Simulation summary

MgF2(100) on top of LuPO4(110), coincidence cell 2 by r2SCAN+rVV10 -> work of separation (WoS) 1.75 J/m², minimum interfacial distance 2.05 Å, dipole-induced potential shift at the interface 0.296 eV
Zr2Ta2GeB6 in P-6m2 by r²SCAN -> net magnetic moment μ 0.00 μB per atom
Pm-3m NdZn(110) on P42/mnm ZnF2(100) by r2SCAN+rVV10 (remark: this method failed a lab check: work of separation) -> work of separation (WoS) 1.73 J/m²
Cu3Sn(100) on top of Li2Te(111) by r2SCAN+rVV10 (remark: this method failed a lab check: work of separation) -> work of separation (WoS) 0.445 J/m²